We ran r2SCAN+rVV10 on Be2MgTe2Se (P3m1) and found that its ρ is 4.41 g/cm3, its energy above the convex hull of competing phases is 38 meV atom⁻¹ and its cohesive energy E_c is 3.66 eV/atom.
When CdAs2O6 (P-31m) is calculated with r2SCAN+rVV10, the ρ is 6.03 g/cm3, the energy above the convex hull of competing phases is -79 meV atom⁻¹ and the cohesive energy E_c is 4.20 eV/atom.
We ran r2SCAN+rVV10 on B9C2N9 (Pm) and found that its ρ is 2.34 g/cm3, its energy above the convex hull of competing phases is 18 meV atom⁻¹ and its cohesive energy E_c is 7.02 eV/atom.
When Nb3N (Pnma) is calculated with r2SCAN meta-GGA, the ρ is 8.04 g/cm3, the energy above the convex hull of competing phases is 76 meV atom⁻¹, the cohesive energy E_c is 6.73 eV/atom and the density of states at the Fermi level is 0.30 per eV per atom.
When Mg23Er6H (Fm-3m) (spin polarisation off) is calculated with r2SCAN meta-GGA, the ρ is 3.71 g/cm3 and the density of states at the Fermi level is 0.643 per eV per atom.
We ran r2SCAN+rVV10 on GaTl2Cl9 (C222_1) and found that its ρ is 3.78 g/cm3, its energy above the convex hull of competing phases is 21 meV atom⁻¹ and its cohesive energy E_c is 2.69 eV/atom.
We ran r2SCAN meta-GGA on Al2TeO6 (P4_2/mnm) and found that its ρ is 5.32 g/cm3, its energy above the convex hull of competing phases is -128 meV atom⁻¹ and its cohesive energy E_c is 5.32 eV/atom.
When Nb2CsO5 (Pnma) is calculated with r2SCAN meta-GGA, the ρ is 5.10 g/cm3, the energy above the convex hull of competing phases is 29 meV atom⁻¹, the cohesive energy E_c is 6.21 eV/atom and the density of states at the Fermi level is 0.17 per eV per atom.
When Fe2Al2N (P-4m2) is calculated with r2SCAN meta-GGA, the ρ is 4.95 g/cm3, the energy above the convex hull of competing phases is 442 meV atom⁻¹, the cohesive energy E_c is 4.61 eV/atom and the density of states at the Fermi level is 0.37 per eV per atom.
We ran r2SCAN meta-GGA on PtRh2Ge3 (Pnma) and found that its ρ is 11.03 g/cm3, its energy above the convex hull of competing phases is -3 meV atom⁻¹, its cohesive energy E_c is 5.27 eV/atom and its density of states at the Fermi level is 0.18 per eV per atom.
When ScCoTe (F-43m) is calculated with r2SCAN meta-GGA, the ρ is 7.07 g/cm3, the energy above the convex hull of competing phases is 148 meV atom⁻¹ and the cohesive energy E_c is 4.43 eV/atom.
We ran r2SCAN+rVV10 on BaY2S4 (Pnma) and found that its ρ is 4.13 g/cm3, its energy above the convex hull of competing phases is -78 meV atom⁻¹ and its cohesive energy E_c is 5.83 eV/atom. In the lab, BaY2S4 (Pnma) shows a density of 4.03 g/cm³ (CaFe2O4 type, X-ray density).
When Be8Sn5Se10Cl16 (P-1) is calculated with r2SCAN meta-GGA, the ρ is 2.97 g/cm3, the energy above the convex hull of competing phases is 16 meV atom⁻¹ and the cohesive energy E_c is 3.53 eV/atom.
We ran r2SCAN meta-GGA on W2Ta2SnZr12O36 (C2) and found that its ρ is 6.31 g/cm3, its energy above the convex hull of competing phases is 35 meV atom⁻¹ and its cohesive energy E_c is 7.20 eV/atom.
When Cd2Pd2Ba (I4/mmm) is calculated with DFT (PBEsol), the ρ is 8.26 g/cm3, the energy above the convex hull of competing phases is 61 meV atom⁻¹ and the density of states at the Fermi level is 0.40 per eV per atom.
When HgSe (C2/c) is calculated with r2SCAN+rVV10, the ρ is 8.41 g/cm3, the energy above the convex hull of competing phases is 35 meV atom⁻¹ and the cohesive energy E_c is 1.94 eV/atom. Measurements on HgSe (F-43m) find a density of 8.245 g/cm³ (298 K) and a cohesive energy of 1.82 eV per atom (298 K).